Computed values

- Hf₃C [Immm], (105) surface plane: r2SCAN+rVV10 surface energy 2.27 J/m^2
- CuMn₃N₄ [I4/mmm], (100) surface plane: r²SCAN surface energy 1.03 J/m^2
- Ta₂NbRu₃ [Pmma], (100) surface plane: r²SCAN surface energy 2.24 J/m^2
- AuBe2 [Fd-3m], (111) surface: r²SCAN surface energy 1.62 J/m^2
- ZrNb₁₃N [P4/mmm], (001) surface plane: r²SCAN surface energy 1.65 J/m^2
- ScIrSe₃ [Pna2₁], (001) surface plane: r2SCAN+rVV10 (remark: may be polar) surface energy 0.73 J/m^2
- ordered MnGe₀.₂₅Si₀.₇₅ [R3], (10-11) surface plane: r²SCAN surface energy 1.58 J/m^2
- SiS2F12 [Pnnm], (120) surface: r2SCAN+rVV10 surface energy 0.21 J/m^2
- Tl2PbBiIn3S8 [C2/m], (11-2) surface: r²SCAN surface energy 0.21 J/m^2
- Ta₃Re [P4/mmm], (001) surface plane: r²SCAN surface energy 3.43 J/m^2
- LiAgTe₆ [P1], (1-10) surface plane: r2SCAN+rVV10 surface energy 0.29 J/m^2
- 2H-BaNiO₃ [P6₃/mmc], (10-10) surface plane, nonmagnetic calculation: r2SCAN+U surface energy 0.69 J/m^2
- Pb₃Bi₂Te₆ [P3₁12], (10-12) surface plane: r2SCAN+rVV10 surface energy 0.39 J/m^2
- LiThSb₂ [Pbcm], (110) surface plane: r2SCAN+rVV10 surface energy 0.86 J/m^2
- wurtzite BeTe [P63mc], (10-10) surface: r²SCAN surface energy 0.40 J/m^2
- AgGaGeSiP₄ [I-4], (103) surface plane: r²SCAN surface energy 0.76 J/m^2